First-principles data

With optB88-vdW//rev-vdW-DF2, we obtain for the reaction Al(Me-amd)(CH3)2* → Al(Me-amd)(CH3)* + CH3* on Co(0001) (Me-amd: N,N'-dimethylacetamidinate) (remark: this method puts whole depositions too far uphill) a reaction energy relative to isolated adsorbed species, without coadsorbate interactions of -0.28 eV.